First-principles data

## amorphous InGaZnO4 of low density (5.24 g/cm³), hydroxyl's O at interstitial H (charge +1)
DFT (r2SCAN) results
remark: such values missed their lab check; a learned potential made the glass; some sites aren't minima in HSE06; some sites include a lasting rearrangement of the glass
average absolute ¹⁷O quadrupole coupling constant C_Q for the 6 sites where O is bonded to 2 In and 1 Zn: 5.71 MHz
average absolute ¹⁷O quadrupole coupling constant C_Q for the 3 sites where O is bonded to 1 In and 1 Ga: 6.52 MHz
size of the quadrupole coupling C_Q of ¹⁷O (mean over the 3 sites where it's bonded to 1 In, 1 Ga and 1 Zn): 5.82 MHz
average absolute ¹⁷O quadrupole coupling constant C_Q for the 3 sites where O is bonded to 1 In and 2 Zn: 6.24 MHz

## amorphous mixed oxide of indium, gallium and zinc in the atomic proportions 5:1:3, hydroxyl's O at an O vacancy holding two H (charge +2)
HSE06 on r2SCAN geometries results
remark: such values missed their lab check; a learned potential made the glass; some sites include a lasting rearrangement of the glass
mean abs(C_Q) of ¹⁷O over 4 sites: 5.05 MHz
minimum magnitude of the ¹⁷O quadrupolar coupling constant C_Q over 4 sites: 4.35 MHz
¹⁷O C_Q magnitude (max of 4 sites): 5.93 MHz
¹⁷O C_Q magnitude std. dev. (1σ, 4 sites): 0.69 MHz